Simulation summary

At the HSE06 level, HfTi3Al2C2 (P3m1) shows a N(E) within ~0.4 eV of EF of 0.266 states/eV per atom. At the HSE06 level, Sn substituting for As in SrCuAs (P63/mmc) (12.5% Sn) shows a calculated highest occupied to lowest unoccupied eigenvalue gap of 0.000 eV. According to HSEsol, the (11-20) face of LaY4Se5 (R-3m) (6.1 Å film) (remark: doubtful: it includes the strain energy of another functional's geometry) has an E_surf of 0.98 J/m². According to rev-vdW-DF2, the (100) face of Mg2Ru2Sn (P4/mbm) (9.9 Å film) has an E_vac − EF of 4.06 eV. At the WC level, the (001) surface of SbVO4 (P21/c) (10.3 Å film) (remark: not the ground state; doubtful: it includes the strain energy of another functional's geometry) shows an E_surf of 0.08 J/m². According to r2SCAN, Ga substituting for Ge (site 1 of 3) in Ge3Si2 (C2/c) (1 in 18) has a substitution energy of 0.41 eV. At the r2SCAN+D3(BJ) level, Zr4NiPd3Bi4 (Fmm2) shows a mean interatomic distance between palladium and its 9 nearest neighbouring atoms of 2.770 Å. At the EV93 level, a neutral vacancy on the Pd sublattice in BaSrPdAl (R3m) (28-atom cell) shows a N(E) within ~0.4 eV of EF of 0.940 states/eV per atom. According to PBEsol, Sn on the In site (next to 3 As and 1 P) in In4Ga2PAs5 (C2) (1 in 12) (remark: doubtful) has a substitution energy of 0.55 eV. At the r2SCAN level, the (11-20) surface of YNi4GaAl2 (R-3m) (10.0 Å film) shows an E_vac − EF of 4.39 eV. According to PBEsol, a (010) film of Pb3Sn2Se5 (about 9 Å thick ({100} on the underlying cubic axes), with Ge for the outermost Sn) has an ionization energy of 4.49 eV. At the AM05 level, the (010) surface of GaAl3P2Sb2 (Cm) (10.3 Å film) shows a calculated min. direct gap of 0.971 eV. According to r2SCAN-L, BaAgHgGa3 (P63/mmc) has a N(E) within ~0.4 eV of EF of 0.351 states/eV per atom. At the BEEF-vdW level, the (101) face of Zr4Ag (I4/m) (10.7 Å film) shows a N(E) within ~0.2 eV of EF of 1.257 states/eV per atom. At the TM level, the (100) face of Zr5Ru (C2/m) (5.1 Å film) shows a N(E) within ~0.2 eV of EF of 1.420 states/eV per atom. At the HSE06 level, NbVNi6 (P-6m2) shows a mean atomic volume of 11.4 Å³ per atom.